Simulation summary

## homogeneous gas reaction in which CuI and SiCl4 swap ligands to yield CuCl and SiCl3I
ωB97X-D3(BJ) results
length of the first reactant's copper–iodine bond undergoing reaction: 2.37 Å
MBO of the reacting Cu–I bond in reactant 1: 1.04
Hirshfeld charge of Cu in the first reactant: 0.36 e
reacting Si-Cl bond distance in reactant 2: 2.02 Å
Mayer bond order of the reacting Si-Cl bond in the second reactant: 1.25
q_Hirshfeld(Si) in reactant 2: 0.34 e